r²SCAN+rVV10 run on Si32C16O48H32 model of organosilicate glass (SiCOH) in which one bridge in four is CH2, one Ar atom, at one cell's lowest site, centred 2.75 Å from the nearest atom of the undisturbed glass, closest contact Ar to H 2.85 Å, at rest (remark: the glass is a bond-switching model) finished: Ar Bader charge = 0.00 e, greatest distance moved by any atom of the glass = 0.13 Å, host strain energy = 0.00 eV
RPBE run on Cl segregant at the Al-terminated Ir(111)/α-Al2O3(0001) coincidence interface, one solute atom per 0.77 nm², matched at 3:1 surface cells, rotated by 30°, Al2O3 strained by -1.1% and -1.1% (remark: not checked against measurements; an idealized interface, with no sites tried inside the Al2O3; the cell's two interfaces act on each other across the thin layer) finished: solute segregation energy to the lowest-energy site from a substitutional site in bulk Ir (negative if bound) = -2.08 eV
ωB97M-V//PBE0-D3(BJ) run on gaseous ReI5 finished: energy of the BS singlet above the triplet = 30.5 kJ/mol
PBEsol on HSE06 geometries run on quartz (silicon dioxide) (space group P3221, #154), N-for-O substitution paired with a Mg-for-Si substitution, charge +2, spin 1/2, about C1 symmetry, nucleus: Mg with 4 O at 1.82 to 2.14 Å, part of the defect, 2.88 Å from the atom with the most spin (remark: the isotropic part lacks core polarization) finished: ²⁵Mg isotropic hyperfine coupling constant = -3.50 MHz, axial component b of the ²⁵Mg hyperfine tensor (A∥ = A_iso + 2b) = -0.34 MHz
r²SCAN with semicore states run on InGaZnO4 (amorphous, low density, 5.53 g/cm³), Zn atom (bonded to 4 O at 1.97 to 2.02 Å), defect-free, quenched sample 7 (remark: such values missed their lab check; a learned potential made the glass) finished: ⁶⁷Zn quadrupolar coupling constant C_Q = 9.7 MHz
ωB97M-V//r²SCAN+rVV10 run on β-Si3N4(0001) terminated with 6.0 NH2 and 6.0 NH groups per nm², reaction N-H* + AlMe3 → N-AlMe2* + CH4 (first ligand exchange), 1.50 nm² cell (remark: not checked against measurements) finished: adsorption energy before reaction (negative if bound) = -1.46 eV, reaction energy from separated reactants to separated products = -1.33 eV, reaction energy at the most stable site found, from separated reactants to separated products = -1.80 eV, reaction energy to the adsorbed product state, referenced to the separated reactants, before desorption = -1.50 eV, desorption energy of the gas-phase product = 0.17 eV
PBE0-D3(BJ)//ωB97X-D3(BJ) run on the gas-phase dissociative electron attachment e⁻ + BOCl2 → BOCl⁻ + Cl (remark: not checked against measurements) finished: Eth (thermochemical, 0 K) = 1.05 eV
one-shot HSE06 on r²SCAN+rVV10 orbitals and geometries run on m-Hf0.5Zr0.5O2 (-111) slab in vacuum (P21/c, 6 cation layers), Hf and Zr in alternate planes, bare, doped with 2 Gd for Hf and 1 O vacancy per 44 Å² cell, dopants in the second cation layer (remark: the same calculation in r2SCAN+rVV10 missed its lab check; includes a move of the O vacancy to the surface) finished: E_seg vs. mid-film position (negative = favourable) = -0.500 eV per Gd
scalar-relativistic PBE0 run on neutral B atom interacting with a neutral Rh atom in vacuum, lowest electronic state found, head-on collision, by centre-of-mass energy (remark: not checked against measurements) finished: r_min(E = 1000 eV) = 0.3823 Å, r_min(E = 3000 eV) = 0.2428 Å
LDA run on rutile TiO2 with 2 Ti replaced by Ga and 1 oxygen vacancy in a supercell of 8 formula units, lowest arrangement found, (001) film at +2% biaxial strain, space group P1, the ideal rutile cell's axes a ≤ b, single domain at 0 K and fixed strain (remark: the same calculation in r2SCAN+rVV10 missed its lab check; the cell is polar, so this may be a frozen ferroelectric's response; undoped rutile TiO2 comes out much too soft) finished: secant permittivity along the film normal between ±1 MV/cm = 52.7, change in out-of-plane polarization from 0 to 1 MV/cm, for the stiffer sign of the field = 4.57 μC cm⁻², stored energy density at an out-of-plane field of 1 MV/cm in the stiffer direction = 2.28 J/cm³
LDA run on zinc blende Ga0.75Sc0.25N with Y on 12.5% of the cation sites, stress-free, one quasi-random Ga30Sc12Y6N48 cell (remark: not checked against measurements) finished: cell parameter a = 4.632 Å
r²SCAN-D4/SMD//B3LYP-D4 run on wet-etch step in which HF in water breaks the Si-O bond of the SiO2 cluster model Si(OH)3-OSiH3, 6 further explicit waters, etchant at 1 mol/L, associative path (remark: this method missed its lab check; the change with temperature is unreliable) finished: log10 of the Eyring rate constant per bond (s⁻¹) at 80 °C and 1 M etchant = 4.0
transition-state theory on r²SCAN+rVV10 run on 2×1-reconstructed Si(001), otherwise Cl-terminated, reaction H2Se(g) → SeH* + H* (dissociative adsorption) at the two atoms of one dimer (bare Si and bare Si), 2.36 nm² cell (remark: this method missed its lab check on barriers) finished: log10(k/s⁻¹) from the adsorbed state at 400 °C = 11.8, log10(k/s⁻¹) from the adsorbed state at 600 °C = 12.0, log10(k/s⁻¹) from the adsorbed state at 800 °C = 12.1, log10(k/s⁻¹) from the adsorbed state at 1000 °C = 12.2
r2SCAN run on amorphous phase of In-Ga-Zn-O with 1:4:1 cation stoichiometry, O atom (bonded to 2 In and 2 Ga at 1.89 to 2.25 Å), defect-free, quenched sample 2 (remark: such values missed their lab check; a learned potential made the glass) finished: ¹⁷O QCC (C_Q) = 1.68 MHz, electric field gradient asymmetry parameter = 0.73
r2SCAN run on polar orthorhombic (Pca21) HfO2 with Al on 12.5% of the cation sites and compensating vacancies on 3.12% of the O sites, with the dopants filling adjacent cation planes in turn, normal to the polar phase's c axis, stress-free, Hf28Al4O62 cell (remark: not checked against measurements; uncertain, as one strain is very soft) finished: bulk modulus (Voigt–Reuss–Hill average) = 174 GPa, G_VRH = 77 GPa
r²SCAN+rVV10 run on clean RuAl(110), surface Ru atom (bonded to 6 Al and 4 Ru, and to Si of the adsorbate; 0.1 Å above the adsorbate-free surface's top heavy atom; one of 2 alike) beside intact adsorbed SiCl2, coverage 1.00 per nm² (remark: at best metastable, as a reacted form is lower) finished: shortest Ru–Al bond = 2.58 Å, longest Ru–Al bond = 2.65 Å, shortest Ru–Ru bond = 2.85 Å, largest bonded Ru–Ru distance = 3.10 Å, distance from surface Ru to the bonded Si atom of the adsorbate = 2.35 Å